Computed values

beta-Si3N4, B on the Si site adjacent to a N vacancy defect, charge +1, spin 1/2, on the N site with 3 Si at a mean 1.73 Å, about Cs symmetry, nucleus: N with 3 Si at 1.70 to 1.76 Å, 1.7 Å from the atom with the most spin; r2SCAN on HSE06 geometries (remark: this charge is never the stable one); ¹⁴N NQCC -2.19 MHz; Voronoi spin population of the atom 0.035 electrons
the reaction Mo((CH3)3CN)2(NH)* → Mo((CH3)3CN)2N* + H* on Mo/N-terminated β-Mo2N(001); harmonic transition-state theory on r2SCAN+rVV10//rev-vdW-DF2 (remark: the same calculation in rev-vdW-DF2 missed its lab check on barriers; the program warned about an electronic state); log10(kf/s⁻¹) at 200 °C 1.8; log10(kf/s⁻¹) at 300 °C 3.8; log10(kf/s⁻¹) at 400 °C 5.2; base-10 logarithm of the per-site reverse rate constant in s⁻¹ at 300 °C and unit coverages 4.5
monoclinic (P21/c) ZrO2 with La on 3.12% of cation sites and F on 1.56% of anion sites, stress-free, Zr31LaO63F SQS supercell, one configuration; r2SCAN+rVV10; average QTAIM atomic charge of La 2.16 e; average QTAIM atomic charge of Zr 2.68 e; average QTAIM atomic charge of O -1.34 e; average QTAIM atomic charge of F -0.81 e
dissociation of adsorbed CH3NCH2 into CH3NCH* and H* on Al-terminated Al3Ta(110); harmonic transition-state theory on optB88-vdW//rev-vdW-DF2 (remark: the same calculation in rev-vdW-DF2 missed its lab check on barriers); log10(kf/s⁻¹) at 200 °C 3.6; log10(kf/s⁻¹) at 300 °C 5.3; log10(kf/s⁻¹) at 400 °C 6.6; reactive sticking coefficient at 300 °C (log10) 0.0
W(110) (clean surface), H2O adsorbed on a full inhibitor layer of bis(dimethylamino)dimethylsilane (bound by SiMe2(NMe2)2 → SiC4H12N* + C2H6N*; 1.3 per nm²), A = 1.48 nm², P = 10 Pa; transition-state theory on rev-vdW-DF2//r2SCAN+rVV10 (remark: r2SCAN+rVV10 missed its lab check on layers' densities and losses); log10 of the equilibrium site occupancy (fraction of sites) by the intact molecule at 250 °C, neglecting reactions -10.4
O on an outer site of S in free-standing monolayer TiS3; r2SCAN+rVV10 + spin-orbit coupling (remark: an unsure charge correction; such values missed their lab check); E(0/2−) - E_VBM 1.16 eV; E_CBM - E(0/2−) -0.64 eV; vacuum-referenced (0/-2) charge transition level -4.43 eV
surface reaction cyclo[CH(O)CHCHCHCH](ads) → Cp(ads) + O(ads) on Ni(111); optB88-vdW//rev-vdW-DF2 (remark: the same calculation in rev-vdW-DF2 missed its lab check); energy barrier for the surface reaction from the adsorbed initial state 0.41 eV
freestanding (110)-oriented tetragonal Hf0.5Zr0.5O2 (P42/nmc) thin film with a thickness of 6 cation layers, bare slab biaxially strained by -1.5%, Hf and Zr on alternating cation planes, indices based on a 3.6 × 3.6 × 5.2 Å unit cell; PBEsol on r2SCAN+rVV10 geometries (remark: not checked against measurements; it may have no barrier to the lower form; only metastable); surface energy per unit area (mean of both faces, relative to the equally strained crystal) 1.8 J/m²; energy difference ΔE relative to the undeformed monoclinic (P21/c) bulk crystal 590.0 meV per cation; abs. face-to-face vacuum-level offset 0.01 eV
(11-20)-plane 180° domain wall of wz-Al0.333Ga0.667N, inversion domain boundary of armchair type, one random atomic arrangement on 240 sites, no configurational averaging; r2SCAN+rVV10; mean Al bond length inside a domain 1.892 Å; mean Ga bond length inside a domain 1.943 Å; ⟨d(Al)⟩ at the DW 1.885 Å; ⟨d(Ga)⟩ at the DW 1.937 Å
the second transition state in the aqueous oxidation of the Si-Ge bond of SiH(GeH3)(OH)-GeH3 (a cluster model of SiGe) by peracetic acid, 3 further explicit waters, etchant at 1 mol/L, multistep oxidation; at this point: 2 H transfers; ωB97M-V/SMD//B3LYP-D4; Si-Ge WBO (bond to leaving group) 0.93; q_IAO(central Si) 0.81 e; intrinsic atomic orbital (IAO) charge of the departing germanium 0.16 e
gas-phase reaction Si(iBu)F3 → SiHF3 + Me2C=CH2; r2SCAN-D4//PBE0-D3(BJ) (remark: not checked against measurements); enthalpy of reaction at 298 K 126.2 kJ mol⁻¹
otherwise clean Si(001)-2×1, band of the bend of SiH bonded to Ge and two Si (the higher in wavenumber of 2 such; one mode per cell) at the reacting site before the step H* + Cl* → HCl(g) (at the two atoms of one dimer (Si-H and Ge-Cl)), 2.4 nm² cell; DFT-PBEsol (remark: not checked against measurements; rough, from few k-points); in-plane IR intensity per cell (x + y) 720 km/mol